PBEsol on r2SCAN geometries predicts that Co on Ru's site in RuSi in Pm-3m (rich limits set by the pure elements or spontaneous vacancies, ignoring other compounds) (remark: not checked against measurements; a structure wasn't relaxed in its final electronic state) has a dissolution energy of Co from bulk Co (Ru-rich) of 0.31 eV and a dissolution energy of Co from bulk Co (Si-rich) of -0.61 eV.
PBEsol predicts that the band of the symmetric C-H stretch of CH3 bonded to N (one mode per cell) at the reacting site after the step SiMe3(NMe2) → SiMe3* + NMe2* on bare InAs(110) (cell area 1.6 nm²) (remark: not checked against measurements; the product may have lower forms; rough, from few k-points) has an integrated IR absorption intensity per cell, summed over both in-plane polarisations of 700 km/mol.
transition-state theory on PBEsol with r2SCAN+rVV10's prefactor predicts that a single Pd adatom at an A step (with a square microfacet) of Ir(111) (remark: the same calculation in r2SCAN+rVV10 missed its lab check on barriers) has a hop frequency per pathway for crossing the descending step at 25 °C of 12000 s⁻¹, a hop frequency per pathway for crossing the descending step at 100 °C of 520000 s⁻¹, a hop frequency per pathway for crossing the descending step at 250 °C of 4e+07 s⁻¹ and a hop frequency per pathway for crossing the descending step at 400 °C of 4.4e+08 s⁻¹.
r2SCAN molecular dynamics gives the recoil ejection of GaF from the surface of rearranged form of fluorinated β-Ga2O3(010), with terminal F and bridging F (kick along the outward normal to the group GaF as a whole with ligands that it shared with its neighbours, which has 2 Ga-O, 3 Ga-F and 1 F-Ga bonds to the surface and whose Ga lies 1.57 Å below the highest atom, 1.37 nm² cell at 0 K, one trajectory after a recoil of 14.49 eV, the departing fragment being the kicked atoms with any ligands that hung on them, less any that have broken away) a force pulling the departing fragment back at t = 112.87 fs of 0.62 eV/Å, a force pulling the departing fragment back at t = 143.93 fs of -3.58 eV/Å, a force pulling the departing fragment back at t = 164.51 fs of 0.56 eV/Å, a force pulling the departing fragment back at t = 185.03 fs of 2.84 eV/Å and a force pulling the departing fragment back at t = 211.72 fs of 0.68 eV/Å.